DFT results

one Re atom on substrate-free graphene with a hexagonal six-atom vacancy whose 6 undercoordinated edge atoms are exchanged for N by rev-vdW-DF2 on r²SCAN+rVV10 geometries (remark: the same calculation in r2SCAN+rVV10 missed its lab check) => energy relative to an adatom on the pristine sheet (at its deepest site) -4.47 eV